an O vacancy holding one H in amorphous In-La oxide (In:La = 5:1), mean over sites; HISS (remark: a learned potential made the glass; not checked against measurements; leaves out levels buried in the valence band, so may be too shallow; some of its traps are shallow in r2SCAN, and may ionise in a larger cell); filled Kohn-Sham defect level relative to the conduction band minimum (charge -1): -1.37 eV
amorphous oxide of In and Ga in the atomic ratio 1:5, O atom (bonded to 3 Ga at 1.85 to 1.96 Å), undefected host, quenched structure no. 5; LAK on r2SCAN geometries (remark: such values missed their lab check; a learned potential made the glass); quadrupole coupling C_Q of ¹⁷O: 6.16 MHz
a free-standing (110) film of 6 cation layers cut from rutile (P42/mnm) GeO2, 2×1 cell, bare, doped with 2 Al for Ge and 1 O vacancy per 36 Å² cell, dopants in the outermost cation layer; PBEsol on r2SCAN+rVV10 geometries (remark: the same calculation in r2SCAN+rVV10 missed its lab check); segregation energy from the film's middle (negative if favorable): -0.427 eV per Al
hydroxylated monoclinic ZrO2(001), with 7.5 bridging OH per nm², after replacing 1.9 OH per nm² by Br, reaction OH(surface) + HBr(g) → Br(surface) + H2O(g), 1.07 nm² cell; RPA@PBEsol//r2SCAN+rVV10 (remark: not checked against measurements); mean reaction energy (from zero up to this coverage): 0.00 eV
C-type yttrium oxide, native oxygen interstitial, spin magnetic moments of 1 and 0 μB in charge states -1 and -2, respectively; HISS (remark: one charge is never the lowest (negative U); such values missed their lab check); emission width at 0 K (electron capture at charge -1): 0.64 eV
4H-silicon carbide (P6$_3$mc), germanium replacing silicon complexed with a carbon vacancy defect, hexagonal Si site plus cubic (k) C site, M(q = +1) = 1 μ_B, M(q = 0) = 0 μ_B; HSE06 hybrid DFT; mass-weighted displacement ΔQ between the charge states (+1/0): 1.98 amu^½ Å; largest displacement of an atom between the charge states (+1/0): 0.16 Å
Ni$_2$Al$_3$ (P$\bar{3}$m1), P bound to the Ni vacancy, P coordinated by 8 Al and 3 Ni; PBEsol on rescaled r2SCAN geometries (remark: not checked against measurements); binding energy of interstitial P to the vacancy (positive if they attract, without zero-point energy): 0.81 eV; binding energy of interstitial P to the vacancy (positive if they attract, with zero-point energy from r2SCAN): 0.82 eV
Ge$_3$N$_4$ (germanium nitride) (P6$_3$/m), β-Si$_3$N$_4$ structure, uniaxial tensile stress along [10$\bar{1}$0]; DFT (PBEsol) (remark: the same calculation in r2SCAN missed its lab check); ideal tensile strength (first peak of the true stress): 35.9 GPa
Al atom inserted into amorphous GeSe$_2$, charge state +1, averaged over the lowest-energy site in each cell; r2SCAN meta-GGA (remark: a learned potential made the glass; the guest binds to a flaw of the glass in some cells); Bader charge of Al: 2.23 e; net spin moment: 0.0 μB
ZnO (P63mc), wurtzite structure, in hydrostatic tension; r2SCAN meta-GGA; strain energy (at 0.8% mean linear strain): 3.3 meV/atom; strain energy (at 2% mean linear strain): 19.2 meV/atom; strain energy (at 4% mean linear strain): 70.8 meV/atom; strain energy (at 6% mean linear strain): 148.8 meV/atom; strain energy (at 8% mean linear strain): 247.9 meV/atom; strain energy (at 10% mean linear strain): 363.7 meV/atom
amorphous oxide of Ga and Zn in the atomic ratio 5:1, O atom (bonded to 2 Ga and 1 Zn; 2.58 Å from the defect) at interstitial H (charge +1; as a hydroxyl; nearest metals Ga at 2.3 Å, Ga at 2.4 Å, Ga at 2.7 Å, Ga at 2.9 Å and Ga at 3.0 Å); r2SCAN meta-GGA (remark: such values missed their lab check; a learned potential made the glass; the sign means little, as η is near 1); quadrupole coupling C_Q of ¹⁷O: 5.32 MHz; field-gradient asymmetry η: 0.93
pristine (010) facet of β-phase Ga$_2$O$_3$, C atom (in C2H6N; bonded to 3 H and N; C-N 1.46 Å) of reacted SiH(NMe2)3 (split into C4H12N2Si (on Ga and O), H (on Ga) and C2H6N (on Ga)), adsorbate coverage of 0.73 per nm²; HSE06 ΔSCF on r2SCAN+rVV10 geometries (remark: not checked against measurements; the surface is metastable, as it has a lower form; other products may be lower); core-level C 1s binding-energy shift (relative to C bonded to 3 H and N in gaseous SiH(NMe2)3): -0.65 eV
amorphous indium gallium zinc oxide with an atomic ratio of In:Ga:Zn = 4:1:1, H atom (neighbours In at 1.80 Å (which has 5 O), In at 2.18 Å (4 O); nearest O at 2.54 and 2.55 Å) at an O vacancy with one H 4.0 Å away (charge -1; as H on metal; the missing O was bonded to 4 In; the metals nearest to the vacant site are In at 1.7 Å, In at 1.9 Å, In at 2.0 Å, Zn at 3.7 Å and Ga at 3.8 Å); r2SCAN meta-GGA (remark: such values missed their lab check, which had only other elements; a learned potential made the glass; metals trap two of the electrons, and in HSE06 such forms are almost never as stable as charge +1); quadrupole coupling C_Q of ²H: 0.059 MHz; field-gradient asymmetry η: 0.20
elementary step CO$_2$* → CO* + O* at the Hf/N-terminated (100) surface of HfN; rev-vdW-DF2; O-C distance in the transition state (breaking bond): 2.00 Å; magnitude of the transition state's imaginary frequency (rigid slab): 118 cm-1; net Bader charge on the adsorbate in the transition state: -1.26 e; zero-point correction to the forward barrier: -0.07 eV
alpha-beryllium oxide, fluorine replacing oxygen complexed with an oxygen vacancy defect, charge -1, atom: O with 3 Be at 1.57 to 1.58 Å, 2.6 Å from the defect; HSE06 ΔSCF on r2SCAN geometries (remark: such values missed their lab check); core-level O 1s binding-energy shift (relative to the perfect crystal): -1.73 eV
β-Si$_3$N$_4$(0001) at 6.0 Si-H/nm² plus 6.0 NH/nm², etch step (*N)2(*NH)SiH + HF(g) → (*N)2SiHF···*NH2 (HF adding across the Si-N back bond (to *NH)), 1.50 nm² slab model; HSE06-D3(BJ)//r2SCAN+rVV10 with a ωB97M-V cluster correction (remark: r2SCAN+rVV10 missed its lab check on barriers); activation barrier (from the adsorbed state): 1.16 eV; transition-state energy (relative to the separated reactants): 0.70 eV; reverse barrier: 0.65 eV
AlN(0001), with three F for every four top Al atoms, surface Al atom (bonded to 3 N and F; 1.8 Å below the adsorbate-free surface's top heavy atom; one of 2 alike) beside intact adsorbed H2S, coverage 1.00 per nm²; r2SCAN ΔSCF on r2SCAN+rVV10 geometries (remark: its lab check passed, but had no case like this; the slab has an unscreened polarization field; the slab's own field lowers the top's lines by roughly 0.55 eV against the substrate's; its calibration, in a metal, may not carry over; a bond of the surface opens); core-level Al 2p3/2 binding energy (from the vacuum level of the adsorbate-free surface, calibrated to one measured line): 80.94 eV
intermediate in the aqueous cleavage of the Si-O bond of Si(CH3)2(OH)-OH (a cluster model of a low-k organosilicate) by OH⁻, 3 further explicit waters, etchant at 1 mol/L, associative path; at this point: adduct; B3LYP-D4/C-PCM; Si-O distance (bond to the leaving group): 1.861 Å
pristine Cu(111), P atom (bonded to 3 O and C) of intact adsorbed BuPO3H2, adsorbate coverage of 0.67 per nm²; PBEsol ΔSCF on r2SCAN+rVV10 geometries (remark: its lab check passed, but had no case like this); core-level P 2p3/2 binding energy (from the Fermi level, calibrated to one measured line): 133.53 eV
the aqueous cleavage of the Si-O bond of Si(OH)2-O in the ring Si(OH)2O(SiH2O)4 (a cluster model of SiO2) by H3PO4 with H3O⁺, 3 further explicit waters, etchant at 1 mol/L, its parts already together, associative path; ωB97M-V/C-PCM//B3LYP-D4 (remark: this method missed its lab check; the change with temperature is unreliable); log10 of the Eyring rate per bond in s⁻¹ (80 °C, 1 mol/L of preassociated etchant): -0.1; log10 of the Eyring rate per bond in s⁻¹ (160 °C, 1 mol/L of preassociated etchant): 0.1
amorphous oxide of Ga and Zn in the atomic ratio 2:1, O atom (of a hydroxyl; neighbours Zn at 2.03 Å (which has 4 O), Ga at 2.09 Å (5 O), Zn at 2.09 Å (4 O); H at 0.973 Å; 0.97 Å from the defect) at interstitial H (charge +1; as a hydroxyl; nearest metals Ga at 2.3 Å, Zn at 2.5 Å, Zn at 2.5 Å, Ga at 2.9 Å and Ga at 3.1 Å); r2SCAN with half a core hole (remark: such values missed their lab check; a learned potential made the glass); shift of the onset of the O K-edge absorption (relative to the same atom without the defect): 2.12 eV; shift of the centroid of the O K-edge absorption (relative to the same atom without the defect): 1.02 eV
reaction Sc(Me-amd)Cp2* → ScCp2* + Me-amd* on Al/Sc-terminated Al3Sc(111) precovered with 2.0 (Cp) per nm², 2.03 nm² cell, Me-amd: N,N'-dimethylacetamidinate; rev-vdW-DF2 (remark: this method missed its lab check on clean surfaces' barriers; the barrier may be too high, as the path starts above the reactants' lowest state; the layer rearranges into a higher form than its reference, and a lower one may exist; DFT didn't follow the whole path; the clean surface's value is doubtful; it binds differently on the clean surface); energy of the transition state less that on the clean surface, both relative to the gas: 2.65 eV
Zn$_2$SnO$_4$ (P$_{4122}$) with 12.5% Ti substitution for Sn (1.5×10²¹ cm⁻³), periodic dopants in the neutral charge state, lattice vectors of the r2SCAN-relaxed undoped host, spin-orbit effects omitted; LAK on r2SCAN geometries (remark: not checked against measurements); shift on doping of the lowest level into which the valence band edge splits: -0.010 eV; spectral weight of the lowest level into which the valence band edge splits: 71 %; shift on doping of the second-lowest level into which the valence band edge splits: 0.057 eV; spectral weight of the second-lowest level into which the valence band edge splits: 20 %
silylation channel of the gas-phase MoBr$_4$ + Si$_2$Cl$_6$ reaction leading to Mo(SiCl$_3$)Br$_3$ + SiBrCl$_3$; transition-state theory with Eckart tunneling on ωB97M-V//ωB97X-D3(BJ) (remark: not checked against measurements); log10 of the rate constant in cm³ molecule⁻¹ s⁻¹ (100 °C, high-pressure limit): -40.9; log10 of the rate constant in cm³ molecule⁻¹ s⁻¹ (200 °C, high-pressure limit): -35.5; log10 of the rate constant in cm³ molecule⁻¹ s⁻¹ (300 °C, high-pressure limit): -32.0; log10 of the rate constant in cm³ molecule⁻¹ s⁻¹ (400 °C, high-pressure limit): -29.5
cubic zinc telluride, antimony replacing zinc, spin magnetic moments of 1 and 0 μB in charge states 0 and -1, respectively; DD-r2SCAN; transition level above valence band (0/-1): 1.74 eV; transition level below conduction band (0/-1): 0.75 eV
amorphous oxide of In and Zn in the atomic ratio 5:1, In atom (bonded to 6 O at 2.08 to 2.41 Å), undefected host, quenched structure no. 4; LAK on r2SCAN geometries (remark: such values missed their lab check, which had only other elements; a learned potential made the glass; the sign means little, as η is near 1); quadrupole coupling C_Q of ¹¹⁵In: 216 MHz
bare GaAs(110), surface As atom (bonded to 3 Ga, and to Zr of the adsorbate; 0.2 Å below the adsorbate-free surface's top heavy atom) beside intact adsorbed Zr(NMe2)4, coverage 0.74 per nm²; HSE06 ΔSCF on r2SCAN+rVV10 geometries (remark: its lab check passed, but had no case like this; its calibration, in a metal, may not carry over); core-level As 3d5/2 binding energy (from the vacuum level of the adsorbate-free surface, calibrated to one measured line): 45.35 eV
amorphous InGaZnO4 with 6.9 OH per nm², band of the O-H stretch of hydrogen-bonded OH bonded to Ga (one mode per cell) at the reacting site after the step O-SnMe3* + H2O → O-SnMe2(OH)* + CH4 (earlier: SnMe4 binds at O-H and loses Me as CH4), 1.2 nm² cell; r2SCAN+rVV10 (remark: such values missed their lab check in r2SCAN+rVV10; one small patch, and a learned potential made the glass; the product may have lower forms; rough for a hydrogen-bonded group); anharmonic wavenumber (Morse estimate): 3258 cm-1
amorphous indium gallium zinc oxide with an atomic ratio of In:Ga:Zn = 5:1:3, In atom (bonded to 5 O; 3.38 Å from the defect) at interstitial H (charge -1; as H on metal; nearest metals Zn at 1.7 Å, In at 1.9 Å, In at 2.7 Å, In at 3.3 Å and Ga at 3.3 Å); LAK on r2SCAN geometries (remark: such values missed their lab check, which had only other elements; a learned potential made the glass; usually not the lowest form at this charge); quadrupole coupling C_Q of ¹¹⁵In: -255 MHz
hexagonal boron nitride, oxygen replacing nitrogen complexed with a hydrogen interstitial, at the measured lattice, charge +1, spin 1/2, about Cs symmetry, nucleus: B with 3 N at 1.43 to 1.45 Å, 2.97 Å from the atom with the most spin, mean of 2 alike; HSE06 hybrid DFT (remark: in a test radical the isotropic part was over 25% off the all-electron value); principal ¹¹B hyperfine value (smallest in size): -2.45 MHz; principal ¹¹B hyperfine value (middle in size): -3.70 MHz; principal ¹¹B hyperfine value (largest in size): -5.70 MHz; core-polarization part of the isotropic ¹¹B hyperfine coupling: -0.42 MHz
hydroxylated ($\bar{1}$11) facet of m-HfO$_2$ bearing 2.3 terminal and 2.3 bridging OH groups plus 2.3 adsorbed H$_2$O per nm², C atom (bonded to 3 F and C; one of 2 alike) of intact adsorbed hexafluoroacetylacetone (enol), adsorbate coverage of 0.76 per nm²; r2SCAN+rVV10 (remark: at best metastable, as a reacted form is lower; a bond of the surface opens); shortest bond length C-F: 1.33 Å; longest bond length C-F: 1.36 Å; bond length C-C: 1.55 Å; height above the adsorbate-free surface's top heavy atom: 1.0 Å
TaP (tantalum phosphide) (I4$_1$md), substrate-free layer, 0.57 nm thick, parallel to the (001) plane, 4 atomic planes, different top and bottom terminations (top: Ta), ordered array of 9 F adatoms per nm² on the upper surface; PBEsol on rescaled r2SCAN geometries (remark: this method missed its lab check on elements' work functions); work function (mean of the top and bottom faces): 5.36 eV